Simulation summary

According to PBEsol on HSE06 geometries, an Ag substitutional on Si in alpha-quartz silicon(IV) oxide (P3_221) (charge +1, spin 1, about C1 symmetry, nucleus: O with 2 Si at 1.60 to 1.62 Å, 2.54 Å from the atom with the most spin) (remark: a lower, rearranged state exists; may be spin-contaminated) has an isotropic part of the ¹⁷O hyperfine tensor of -0.23 MHz, an electron–nuclear dipolar coupling constant T for ¹⁷O (A∥ = A_iso + 2T) of -6.26 MHz, a nuclear quadrupole coupling constant of ¹⁷O of -4.82 MHz and a net spin within the atom's Voronoi cell of 0.080 electrons.
According to ωB97M-V//ωB97X-D3(BJ), the gas-phase dissociative electron attachment e⁻ + CoCp(NMe3) → CoCp⁻ + NMe3 (remark: not checked against measurements; a structure keeps a stray imaginary mode) has a thermodynamic threshold (T = 0 K) of 0.71 eV.
According to r2SCAN on HSE06 geometries, a Ge substitutional on La paired with a Ge substitutional on La in A-lanthanum sesquioxide (charge +1, spin 1/2, about C1 symmetry, nucleus: La with 7 O at 2.34 to 2.76 Å, 3.44 Å from the atom with the most spin, mean of 2 alike) (remark: this charge is never the stable one) has a net spin within the atom's Voronoi cell of 0.003 electrons.
At the LAK on r2SCAN geometries level, an O atom (of a hydroxyl; neighbours In at 2.14 Å (which has 5 O), Zn at 2.21 Å (4 O), In at 2.27 Å (6 O); H at 0.984 Å; 0.98 Å from the defect) at interstitial H (charge -1; as a hydroxyl; nearest metals In at 2.4 Å, Ga at 2.5 Å, In at 2.5 Å, In at 2.6 Å and Zn at 2.7 Å) in amorphous oxide with a metal composition of In:Ga:Zn = 4:1:1 (remark: such values missed their lab check; a learned potential made the glass; it may ionize in a larger cell; metals trap two of the electrons, and in HSE06 such forms are almost never as stable as charge +1; includes a lasting rearrangement of the glass) shows a ¹⁷O NMR quadrupolar coupling parameter C_Q of -5.65 MHz and a quadrupolar asymmetry of 0.56.
At the PBEsol on HSE06 geometries level, F on O's site next to Zr on Y's site in cubic Y2O3 (Ia-3) (charge -1, spin 1/2, on the Y site with 6 O at a mean 2.28 Å, about C1 symmetry, nucleus: Zr with 5 O at 2.07 to 2.44 Å, part of the defect, 3.94 Å from the atom with the most spin) (remark: hardly checked against measurements for such a metal; the isotropic part lacks core polarization) shows a ⁹¹Zr dipolar hyperfine term T (A∥ = a_iso + 2T) of -0.33 MHz.
According to HSE06 on r2SCAN geometries, an O atom (bonded to 3 Ga; 3.06 Å from the defect) at interstitial H (charge -1; as a hydroxyl; nearest metals Ga at 2.5 Å, Zn at 2.5 Å, Zn at 2.5 Å, Zn at 2.6 Å and Ga at 2.7 Å) in amorphous Ga-Zn oxide (Ga:Zn = 2:1) (remark: such values missed their lab check; a learned potential made the glass; metals trap two of the electrons; includes a lasting rearrangement of the glass) has a ¹⁷O NMR quadrupolar coupling parameter C_Q of 5.65 MHz.
According to B3LYP-D4/C-PCM, the second transition state in the aqueous cleavage of the Hf-N bond of Hf(OH)3-NHHf(OH)3 (a cluster model of the oxidised surface of a nitride of Hf) by HF with H3O⁺ (3 further explicit waters, etchant at 1 mol/L, its parts already together, a path on which the metal first binds the new group; at this point: Hf-N breaks and H transfer) has a distance between the central Hf and the leaving N of 3.013 Å and an imaginary frequency magnitude of 144 cm-1.
According to PBEsol ΔSCF on r2SCAN+rVV10 geometries, a C atom (in CHO2; bonded to H and 2 O) of the adsorbed product of the step OH* + HCOOH → O2CH* + H2O on hydroxylated (010) face of beta-Ga2O3 bearing 5.8 terminal and 5.8 bridging OH groups per square nanometer (adsorbed at a surface density of 0.73 × 10¹⁴ per cm²) (remark: its lab check passed, but had no case like this; the product may have lower forms; less sure, as electrons probably drifted into a level that the hole pulls down) has a C 1s core ionization energy (relative to the vacuum level of the surface with no adsorbate, calibrated using one experimental peak) of 293.63 eV.
At the HSE06 hybrid DFT level, Nb at a substitutional site in cubic diamond (carbon) (charge 0, spin 1/2, about D2d symmetry, nucleus: Nb with 12 C at 1.89 to 2.59 Å, part of the defect and with the most spin) (remark: transition-metal guests' couplings missed their lab check; the orbital term is left out, and may be large) shows an anisotropic hyperfine constant b of ⁹³Nb (A∥ = a + 2b) of -78.6 MHz.
At the r2SCAN meta-GGA level, interstitial I in TiC (Fm-3m) (most stable site, I takes a site of C and pushes that atom out, I next to 6 Ti and 13 C, host C displaced off the lattice sites) shows an I vibrational energy ħω (lowest of three modes, frozen host lattice) of 28 meV, an I vibrational energy ħω (middle of three modes, frozen host lattice) of 29 meV and a ħω_max of the three I modes (fixed host) of 31 meV.
At the HSE06 hybrid DFT level, a W substitutional on Hf paired with an Y substitutional on Hf in m-hafnium(IV) oxide (global-minimum configuration found for each charge state) (remark: not checked against measurements) shows a ΔV_rel (q = +1, E_F = E_V) of 1.3 Å^3, an Ω_rel for q = +1 with E_F at the conduction-band minimum of 1.4 Å^3, a sensitivity of the defect formation energy to biaxial tensile strain in the (001) plane, charge state +1, electron chemical potential at the VBM of 3 meV/% and a slope of defect formation energy vs. tensile strain, uniaxial stress along [100], charge +1, Fermi level at the valence band edge of 20 meV/%.
At the HSE06-D3(BJ)//r2SCAN+rVV10 level, the reaction Zr* + F* + CH3COOH(g) → Zr(CH3COO)* + HF(g) at a top Zr atom (originally bonded to 6 F; already out on the surface, 6.4 Å from its lattice site) on F-terminated m-ZrO2(-111) (18.0 F nm⁻²) (for a reconstructed variant of the surface, lateral cell area 1.33 nm²) (remark: not checked against measurements; the surface has many rebuilt forms, and lower ones may exist; the surface is metastable, as it has a lower form) shows a ligand uptake energy (negative = exothermic) of -0.59 eV.
At the DFT (PBEsol) level, C diffusion within the Σ5 symmetric tilt grain boundary with (310) boundary plane and [001] tilt axis in fcc Ir (remark: the same calculation in r2SCAN missed its lab check) shows an energy penalty for substitutional occupancy by C relative to its most stable state there of 1.36 eV and an excess energy of C on an interstitial site over the most favorable C configuration there of 0.00 eV.
At the RPBE ΔSCF on r2SCAN+rVV10 geometries level, a Cl atom (bonded to Ta of the surface) of adsorbed atomic Cl on bare, distorted (100) surface of cubic TaN (adsorbed at a surface density of 0.65 × 10¹⁴ per cm²) (remark: not checked against measurements; the thin slab distorts; the surface is metastable, as it has a lower form; the slab is probably too thin, so it may be 0.4 eV off) shows a ΔBE(Cl 2p3/2) vs. Cl bonded to H in HCl(g) (adsorbate-free surface work function Φ added) of -5.71 eV.
According to HISS, a regular Si-O bond near the interface of amorphous Al2O3 on amorphous SiO2 (0.4 Å into the amorphous Al2O3 from interface 1, total charge 0, reaction: Si-O + HF → Si-F + H-O) (remark: one path at one site in one model; an end point may not be fully relaxed; not checked against measurements) has a saddle-point energy relative to the neutral site and HF at infinite separation of 1.74 eV and a final-state energy, E_FS, with the bare neutral site and HF in the gas phase as the energy zero of 0.90 eV.
According to PBEsol (partly with r2SCAN force constants) + T-matrix and Boltzmann transport, a K substitutional on In in rhombohedral IGZO (R3m) (ordered cell, q = -2, no phonon-electron scattering, n_def = 1e20 cm⁻³, isotropic average) (remark: the same calculation in r2SCAN missed its lab check on dopants that give free carriers; the real, disordered material conducts heat much less well) has a lattice thermal conductivity κ_L at 300 K in the mass-only approximation for defect scattering of 21.5 W/mK.
At the r2SCAN-D4//ωB97X-D3(BJ) level, the ligand-exchange pathway from ReF6 + AlI3 to ReF5I + AlFI2 in the gas phase (remark: not checked against measurements; strong spin-orbit coupling is left out) shows a Δ_rH(298 K) of -26.3 kJ mol⁻¹.
At the RPBE level, zinc diffusion along the CSL heterointerface of Cu(111) and Ta-terminated TaN(0001) in the WC structure (4:3 coincidence cell, rotation angle 30°, TaN strained by -0.6% and -0.6%) (remark: the same calculation in r2SCAN missed its lab check; an idealized interface) shows a ΔE_seg (reference: most stable solute site in bulk Cu, negative = segregation favored) of -0.05 eV.
According to r2SCAN meta-GGA, Mo2C (Pbcn) (ζ-Fe2N-type structure, axes a < c < b, in tension along [001], other stresses relaxed) has a minimum acoustic wave modulus ρv_min² (10% strain in tension) of 79.4 GPa and a minimum acoustic wave modulus ρv_min² (12.5% strain in tension) of 55.3 GPa.
According to r2SCAN+rVV10, PH3 adsorbate on the (110) face of fluorinated rutile GeO2, 5.6 terminal F/nm² and 5.6 bridging F/nm² (0.93 intact molecules per nm²) has a surface preparation energy (distortion to the adsorption geometry) of 0.01 eV, an E_def(adsorbate) of 0.01 eV, an interaction energy between the deformed adsorbate and the deformed surface of -0.27 eV, a non-local van der Waals contribution to the adsorption energy of -0.13 eV, a zero-point energy change upon adsorption (ΔZPE) of 0.03 eV and a maximum harmonic frequency of the adsorbate of 2435 cm-1.
According to PBEsol on rescaled r2SCAN geometries, I trapped at a vacancy of Al in RhAl (Pm-3m) (I next to 8 Rh and 6 Al) (remark: not checked against measurements; the small cell strains the interstitial, raising its energy) has a ZPE-uncorrected E_bind(I_i–vacancy) with attraction taken as positive of 7.64 eV and an I–vacancy binding energy (relative to interstitial I, positive for attraction, with r2SCAN ZPE correction) of 7.66 eV.
At the r2SCAN+rVV10 level, the band of the bend of NH bonded to C and two Mo (mixed with the bend of CH bonded to two C and Mo; the 3rd highest in wavenumber of 3 such; one mode per cell) at the reacting site after the step aniline → NHPh* + H* (aniline dissociates at a bond to H) on bare Mo(110) (1.1 nm² cell) (remark: not checked against measurements; the product may have lower forms) shows an out-of-plane IR intensity per cell of 0.4 km/mol.
According to optB86b-vdW on r2SCAN geometries, K diffusing by the vacancy mechanism in hexagonal AlTa2C (P6_3/mmc) (substitutional on the Al site, paired with V_Al) (remark: not checked against measurements; activation energies built on it missed their lab check) has a migration energy in the (001) plane of 0.95 eV and a highest transition-state energy among the impurity hops, referenced to the ground-state impurity–vacancy complex of 0.95 eV.
According to ωB97X-D3(BJ), VOCl3 + SiH2Cl2 → V(SiH2ClO)Cl4 (addition, gas phase) has a ΔS‡(298 K, 1 bar) relative to separated reactants on the singlet surface of -173.0 J/(mol K) and a ΔZPVE from the separated reactants to the singlet TS of 2.6 kJ mol⁻¹.